Simulation summary

At the r²SCAN level, a random solid solution of Ag1.8Cu0.2ZnSnS4 [I-42m] shows an enthalpy of formation of -0.48 eV/atom.
At the r²SCAN level, Y4Ba3O9 [R32] shows an enthalpy of formation of -3.46 eV/atom.
At the r²SCAN+rVV10 level, C16H12N2O8 [P-1] shows an enthalpy of formation of -0.24 eV/atom.
According to r²SCAN, Mn2Ba2As2O [C2/m] has an enthalpy of formation of -1.52 eV/atom.
At the r²SCAN level, ordered Hf0.2Zr0.8N [I4/m] shows an enthalpy of formation of -1.93 eV/atom.
At the r²SCAN level, Bi2Rh3Se2 [C2/m] shows an enthalpy of formation of -0.37 eV/atom.
According to r²SCAN, a random solid solution of Ti2.5Mn2.5Ge3 [P63/mcm] has an enthalpy of formation of -0.46 eV/atom.
According to r²SCAN+rVV10, InPtBa2 [Cm] has an enthalpy of formation of -0.62 eV/atom.